Computed values

Formula, Case, Functional, Remark, Result
Si3≡Si• dangling bond near the HfSiO4/Si(001) interface, "0.6 Å into the Si from interface 1, the upper (001) face of Si against HfSiO4, total charge 0, reaction: Si-H → bare Si + H on a nearby anion", r2SCAN + harmonic transition-state theory, one path at one site in one model; only H's modes are counted; no tunnelling; the same calculation in HSE06 missed its lab check, hydrogen/deuterium rate ratio of the forward reaction at 125 °C 2.2; hydrogen/deuterium rate ratio of the forward reaction at 400 °C 1.8
regular C-O bond near the interface of SiO2 on 4H-SiC(1-100), "0.4 Å into the amorphous SiO2 from interface 1, total charge 0, reaction: C-O + H2 → C-H + H-O", r2SCAN + harmonic transition-state theory, "one path at one site in one model; may include a change elsewhere in the stack; only H's modes are counted, with one too many at the saddle; no tunnelling; not checked against measurements", "hydrogen/deuterium rate ratio of the forward reaction at 125 °C 0.9; hydrogen/deuterium rate ratio of the forward reaction at 400 °C 1.1; reverse-rate isotope ratio, H over D, at T = 125 °C 2.8; reverse-rate isotope ratio, H over D, at T = 400 °C 1.7"
oxygen vacancy near the HfO2/GaN(0001) interface, "0.8 Å into the amorphous HfO2 from interface 1, the Ga face, (0001), of GaN against HfO2, total charge +1, reaction: H in the O vacancy → the vacancy + H on a nearby anion", r2SCAN + harmonic transition-state theory, one path at one site in one model; only H's modes are counted; no tunnelling; not checked against measurements, hydrogen/deuterium rate ratio of the forward reaction at 125 °C 1.7; hydrogen/deuterium rate ratio of the forward reaction at 400 °C 1.5
a regular As-As bond near the interface of Al2O3 on As-terminated In0.5Ga0.5As(001), "1.2 Å into the In0.5Ga0.5As from interface 2, the lower As-terminated (001) face of In0.5Ga0.5As against Al2O3, total charge 0, reaction: among the atoms of As-As + HF, a step that breaks As-H, As-As and Al-F and forms As-As, As-H, Al-O, Al-F, O-Al and Al-F", r2SCAN + harmonic transition-state theory, "one path at one site in one model; a more direct path may be much lower; only H's modes are counted, with one too many at the saddle; no tunnelling; not checked against measurements", "hydrogen/deuterium rate ratio of the forward reaction at 125 °C 0.6; hydrogen/deuterium rate ratio of the forward reaction at 400 °C 0.8; reverse-rate isotope ratio, H over D, at T = 125 °C 0.6; reverse-rate isotope ratio, H over D, at T = 400 °C 0.8"